A surface W atom (bonded to 10 W, and to Br of the adsorbate; level with the adsorbate-free surface's top heavy atom; one of 6 alike) beside intact adsorbed HfBr4 on bare W(110) (coverage 0.88 per nm²) was studied in RPBE ΔSCF on r²SCAN+rVV10 geometries (remark: its lab check passed, but had no case like this; at best metastable, as a reacted form is lower), where its W 4f7/2 core-electron binding energy (CEBE) from E_F on a scale anchored to one measured line equals 31.26 eV and its ΔE_B(W 4f7/2) relative to the substrate line equals -0.13 eV.